Simulation summary

Crystal & Space group & Case & Theory & Calculated electronic band gap [eV] & measured \\
\hline
WTe2 & Pnma & - & DFT (LDA) & 0.0 & WTe2 (1T', 6-layer polytype): band gap = 0.06 eV (quantum spin Hall monolayer on bilayer graphene/6H-SiC, ARPES) \\
Pb₃Mg₂S₄Se(112̄0) surface & R3̄m & thickness t = 4.0 Å & optPBE-vdW & 2.5 & - \\
Rh₂CoSeS₃ & R3̄m & - & DFT-PBEsol & 0.0 & - \\
CuZnTe2 & P3m1 & (11-20) surface, 4.1 Å film & HSEsol & 0.0 & - \\